First-principles data

compound; space group; method; result; observed
strontium monosilicide; Cmcm, no. 63; LDA; electronic density of states near the Fermi level (within about 0.2 eV) 0.387 states/eV per atom; -
RuMo; P-3m1, no. 164; LDA; "electronic density of states near the Fermi level (within about 0.2 eV) 0.873 states/eV per atom; average band velocity magnitude at E_F 4.525 10⁵ m/s"; -
face-centered cubic lead; -; GGA-PBEsol; "electronic density of states near the Fermi level (within about 0.2 eV) 0.493 states/eV per atom; average band velocity magnitude at E_F 14.25 10⁵ m/s; Voigt–Reuss–Hill shear modulus 12.37 GPa; Young's modulus E in the Hill approximation 34.14 GPa; elastic constant C11 55.37 GPa; elastic constant C12 43.15 GPa"; shear modulus = 5.4 GPa, Young's modulus = 16 GPa, C11 = 48 GPa (fcc, single crystal), C12 = 42.3 GPa (fcc, 298 K)
TaW3; Pm-3m, no. 221; LDA; "electronic density of states near the Fermi level (within about 0.2 eV) 1.374 states/eV per atom; average band velocity magnitude at E_F 3.695 10⁵ m/s"; -
TiNbB; P3m1, no. 156; vdW-DF-cx; "electronic density of states near the Fermi level (within about 0.2 eV) 0.727 states/eV per atom; average band velocity magnitude at E_F 2.735 10⁵ m/s"; -
dititanium carbide; R-3m, no. 166; r²SCAN; "electronic density of states near the Fermi level (within about 0.2 eV) 0.628 states/eV per atom; average band velocity magnitude at E_F 3.013 10⁵ m/s; directionally averaged bare plasma frequency 3.762 eV; ω_p (basal plane) 4.104 eV; Drude plasma energy ħω_p along the c axis 2.964 eV; ρ × λ (directional average) 12.06 10⁻¹⁶ Ω m²"; -
perovskite-type Sc3InB; -; r²SCAN; "electronic density of states near the Fermi level (within about 0.2 eV) 0.788 states/eV per atom; directionally averaged bare plasma frequency 2.796 eV; ρ × λ (directional average) 18.58 10⁻¹⁶ Ω m²"; -
aluminum diboride; P6/mmm, no. 191; GGA-PBEsol; "electronic density of states near the Fermi level (within about 0.2 eV) 0.124 states/eV per atom; directionally averaged bare plasma frequency 9.040 eV; ω_p (basal plane) 8.361 eV; Drude plasma energy ħω_p along the c axis 10.26 eV; ρ × λ (directional average) 9.002 10⁻¹⁶ Ω m²; in-plane ρλ product 10.82 10⁻¹⁶ Ω m²"; -